Simulation summary

ωB97M(2)//PBE0-D3(BJ) predicts that the gas-phase reaction SiHMe(OEt)2 + HF → SiMeF(OEt)2 + H2 (remark: not checked against measurements; the barrier from the reactants' complex may be much higher) has an enthalpy of activation at 298 K (one step, relative to separated reactants) of 100.9 kJ mol⁻¹.
r²SCAN-D4//ωB97X-D3(BJ) predicts that the protolytic elimination of HCl from WOCl4 + HI to form WOCl3I in the gas phase (remark: the same calculation in ωB97M-V missed its lab check on activation energies) has a singlet TS enthalpy relative to isolated reactants (T = 298 K) of 36.9 kJ mol⁻¹.
CCSD(T)//PBE0-D3(BJ) predicts that the gas-phase reaction Bi(NEtMe)3 + NH3 → Bi(NH2)(NEtMe)2 + HNEtMe (remark: not checked against measurements; the barrier from the reactants' complex may be much higher) has an enthalpy of activation at 298 K (one step, relative to separated reactants) of 60.4 kJ mol⁻¹.
r²SCAN-D4//PBE0-D3(BJ) gives the gas-phase reaction ZrMe4 + H2O → ZrMe3(OH) + CH4 (remark: not checked against measurements; the reactants first form a complex; the barrier from the reactants' complex may be much higher) an enthalpy of activation at 298 K (one step, relative to separated reactants) of -24.5 kJ mol⁻¹.
PW6B95-D3(BJ)//ωB97X-D3(BJ) predicts that the gas-phase ligand exchange Ir(acac)(CO)2 + Al(CH3)3 → Ir(CH3)(CO)2 + Al(acac)(CH3)2 (acac: acetylacetonate) (remark: not checked against measurements) has a singlet TS enthalpy relative to isolated reactants (T = 298 K) of -9.5 kJ mol⁻¹.
ωB97M-V//PBE0-D3(BJ) predicts that the gas-phase reaction MnCp2 + NH3 → MnCp(NH2) + CpH (remark: not checked against measurements; the saddle lies below the separated products; a ground state's spin is unsure; the barrier from the reactants' complex may be much higher) has an enthalpy of activation at 298 K (one step, relative to separated reactants) of 73.3 kJ mol⁻¹, a Gibbs free energy of activation at 298 K and 1 bar (one step, relative to separated reactants) of 122 kJ mol⁻¹, a Gibbs free energy of activation at 500 K and 1 bar (one step, relative to separated reactants) of 155 kJ mol⁻¹ and a Gibbs free energy of activation at 700 K and 1 bar (one step, relative to separated reactants) of 187 kJ mol⁻¹.
PBE0-D3(BJ) predicts that the gas-phase reaction SiMe3(iPr) → SiHMe3 + propene (remark: not checked against measurements) has a single-step barrier height in enthalpy at 298 K of 364.4 kJ mol⁻¹ and a single-step entropy of the transition state relative to the reactants at 298 K and 1 bar of 1 J/(mol K).
r²SCAN-D4//ωB97X-D3(BJ) gives the gas-phase silylation MoH2Cp2 + SiH4 → MoH(SiH3)Cp2 + H2 (remark: not checked against measurements) a singlet TS enthalpy relative to isolated reactants (T = 298 K) of 180.4 kJ mol⁻¹.
r²SCAN-D4//ωB97X-D3(BJ) gives the gas-phase addition RuO4 + CH3OH → RuO2(OHCH2O)(OH) (remark: not checked against measurements; spin-contaminated) a singlet TS enthalpy relative to isolated reactants (T = 298 K) of 43.3 kJ mol⁻¹.
ωB97M-V//PBE0-D3(BJ) predicts that the gas-phase reaction Ga(OEt) → Ga(OH) + C2H4 (remark: not checked against measurements) has a single-step barrier height in enthalpy at 298 K of 265.7 kJ mol⁻¹, a single-step Gibbs free energy barrier at 298 K and 1 bar of 265 kJ mol⁻¹, a single-step Gibbs free energy barrier at 500 K and 1 bar of 264 kJ mol⁻¹ and a single-step Gibbs free energy barrier at 700 K and 1 bar of 262 kJ mol⁻¹.
CCSD(T)//PBE0-D3(BJ) predicts that the gas-phase reaction Ti(NEt2)(OMe)3 → TiH(OMe)3 + EtN=CHMe (remark: not checked against measurements) has a single-step barrier height in enthalpy at 298 K of 173.0 kJ mol⁻¹.
PBE0-D3(BJ)//ωB97X-D3(BJ) gives the gas-phase ligand-exchange reaction MoOCl3 + Si2H6 → MoH(O)Cl2 + SiH3SiH2Cl (remark: not checked against measurements) an enthalpy of activation at 298 K (doublet pathway, from separated reactants) of 43.5 kJ mol⁻¹.
r²SCAN+rVV10//PBE0-D3(BJ) gives the gas-phase reaction CH3C(CH2)OH → CH2CCH2 + H2O (remark: the same calculation in ωB97M-V missed its lab check on main-group barriers) an activation enthalpy of an individual reaction step at 298 K of 314.8 kJ mol⁻¹.
CCSD(T)//PBE0-D3(BJ) gives the gas-phase reaction Al(CH3)F2 → AlF + CH3F (remark: the same calculation in ωB97M-V missed its lab check on main-group barriers) an activation enthalpy of an individual reaction step at 298 K of 439.7 kJ mol⁻¹.
PBE0-D3(BJ)//ωB97X-D3(BJ) predicts that the formation of RhH(OH)Cl(PF3)2 from RhCl(PF3)2 and H2O by gas-phase oxidative addition (remark: the same calculation in ωB97M-V missed its lab check on activation energies) has a singlet TS enthalpy relative to isolated reactants (T = 298 K) of 65.0 kJ mol⁻¹.
PBE0-D3(BJ) gives the gas-phase reaction MoO2Br2 + SiH4 → MoO2HBr + SiH3Br (remark: not checked against measurements) an enthalpy of activation at 298 K (one step, relative to separated reactants) of 98.8 kJ mol⁻¹ and an entropy of the transition state relative to the separated reactants at 298 K and 1 bar, single step of -136 J/(mol K).
CCSD(T)//PBE0-D3(BJ) predicts that the gas-phase reaction In(OEt)3 → In(OH)(OEt)2 + C2H4 (remark: not checked against measurements) has a single-step barrier height in enthalpy at 298 K of 252.7 kJ mol⁻¹.
r²SCAN+rVV10//PBE0-D3(BJ) gives the gas-phase reaction Si2Cl6 → SiCl4 + SiCl2 (remark: the same calculation in ωB97M-V missed its lab check on main-group barriers) an activation enthalpy of an individual reaction step at 298 K of 189.4 kJ mol⁻¹.
CCSD(T)//PBE0-D3(BJ) gives the gas-phase reaction Si(NMe2)3(OEt) → SiH(NMe2)3 + MeCHO (remark: not checked against measurements) a single-step barrier height in enthalpy at 298 K of 302.5 kJ mol⁻¹.
PBE0-D3(BJ)//ωB97X-D3(BJ) gives the gas-phase ligand-exchange reaction AlF3 + Si2H6 → AlHF2 + SiH3SiH2F (remark: not checked against measurements; the saddle lies below the separated products) a singlet TS enthalpy relative to isolated reactants (T = 298 K) of 25.7 kJ mol⁻¹.
PBE0-D3(BJ) predicts that the gas-phase reaction SiH3(NSi2H6) + NH3 → SiH2(NH2)(NSi2H6) + H2 (NSi2H6: disilylamido) (remark: not checked against measurements; the barrier from the reactants' complex may be much higher) has an enthalpy of activation at 298 K (one step, relative to separated reactants) of 122.9 kJ mol⁻¹ and an entropy of the transition state relative to the separated reactants at 298 K and 1 bar, single step of -156 J/(mol K).
ωB97M(2)//PBE0-D3(BJ) predicts that the gas-phase reaction Ti(C5Me5)(OMe)3 + NH3 → Ti(NH2)(OMe)3 + C5Me5H (remark: not checked against measurements; the barrier from the reactants' complex may be much higher) has an enthalpy of activation at 298 K (one step, relative to separated reactants) of 177.5 kJ mol⁻¹.
rev-vdW-DF2//PBE0-D3(BJ) predicts that the gas-phase reaction AlH(CH3)2 → Al(CH3) + CH4 (remark: the same calculation in ωB97M-V missed its lab check on main-group barriers) has an activation enthalpy of an individual reaction step at 298 K of 268.0 kJ mol⁻¹.
r²SCAN-D4//PBE0-D3(BJ) gives the gas-phase reaction BEt3 + H2O → BEt2(OH) + C2H6 (remark: not checked against measurements; the barrier from the reactants' complex may be much higher) an enthalpy of activation at 298 K (one step, relative to separated reactants) of 71.8 kJ mol⁻¹.
PW6B95-D3(BJ)//ωB97X-D3(BJ) predicts that the gas-phase oxidative addition WCp2 + H2O → WHCp2(OH) (remark: the same calculation in ωB97M-V missed its lab check on activation energies; strong spin-orbit coupling is left out) has a singlet TS enthalpy relative to isolated reactants (T = 298 K) of 12.6 kJ mol⁻¹.
PBE0-D3(BJ) gives the gas-phase reaction Ru(Me-amd)2(CO)2 + H2 → RuH(Me-amd)(CO)2 + HMe-amd (Me-amd: N,N'-dimethylacetamidinato) (remark: not checked against measurements; oxidative addition wasn't searched) an enthalpy of activation at 298 K (one step, relative to separated reactants) of 92.6 kJ mol⁻¹ and an entropy of the transition state relative to the separated reactants at 298 K and 1 bar, single step of -121 J/(mol K).
PBE0-D3(BJ)//ωB97X-D3(BJ) gives the gas-phase abstraction Ir(acac)(cod) + OH → Ir(cyclo[CH2CH2CHCHCH2CHCHCH])(acac) + H2O (acac: acetylacetonate, cod: 1,5-cyclooctadiene) (remark: the same calculation in ωB97M-V missed its lab check on activation energies) an enthalpy of activation at 298 K (doublet pathway, from separated reactants) of -30.6 kJ mol⁻¹.
ωB97M(2)//PBE0-D3(BJ) predicts that the gas-phase reaction Bi(NHMe)3 → BiH(NHMe)2 + HN=CH2 (remark: not checked against measurements) has a single-step barrier height in enthalpy at 298 K of 187.6 kJ mol⁻¹.
PW6B95-D3(BJ)//ωB97X-D3(BJ) gives the gas-phase reaction Si(OCH3)3(CH2CH2CH3) + Si(CH3)(OSiH3)3 → Si(CH3)(OCH3)2(CH2CH2CH3) + Si(OCH3)(OSiH3)3 (second reactant: a molecular model of a methyl; surface modeled: a low-k organosilicate) (remark: not checked against measurements) a singlet TS enthalpy relative to isolated reactants (T = 298 K) of 190.9 kJ mol⁻¹.
PBE0-D3(BJ)//ωB97M-V gives the gas-phase reaction cyclo[CH2CH2CH2CH2CH2CH2] → cyclo[CH2CH2CH2CH2CHCH] + H2 (remark: the same calculation in ωB97M-V missed its lab check on main-group barriers) an activation enthalpy of an individual reaction step at 298 K of 489.0 kJ mol⁻¹.
PW6B95-D3(BJ)//ωB97X-D3(BJ) gives the gas-phase reaction HF + Si(OH)3(Si(OH)3) → SiH(OH)3 + SiF(OH)3 (second reactant: a molecular model of an oxygen vacancy, which is an Si-Si bond; surface modeled: silica) (remark: not checked against measurements) a singlet TS enthalpy relative to isolated reactants (T = 298 K) of 97.6 kJ mol⁻¹.
PBE0-D3(BJ)//ωB97X-D3(BJ) gives the gas-phase oxidative addition Rh(C2H4)Cp + NH3 → RhH(C2H4)(NH2)Cp (remark: the same calculation in ωB97M-V missed its lab check on activation energies) a singlet TS enthalpy relative to isolated reactants (T = 298 K) of 23.2 kJ mol⁻¹.